Simulation summary

## TiPtSi₂ [Pmmm]
PET-OMat-S (machine-learned potential) results
remark: doubtful: it relaxed to a cell whose proportions differ from the given one's by over 8%
energy of formation: -0.57 eV per atom